{"formula": "NbCuAl", "sg": "I4mm", "case": "(100) surface, 5.7 Å film", "xc": "HISS", "calculated E_gap [eV]": 0.0}
{"formula": "D024 Pt3Zr", "case": "(0001) surface, film 6.9 angstroms in thickness", "xc": "SG4", "calculated E_gap [eV]": 0.0}
{"formula": "SnSi3", "sg": "P3m1", "xc": "LDA", "density of electronic states g(E) within roughly 0.4 eV on either side of the Fermi level [states/eV per atom]": 0.086}
{"formula": "Mg3La3Cu3As5P", "sg": "P31m", "xc": "PET-MAD-S 1.6 (machine-learned potential)", "B0 [GPa]": 67}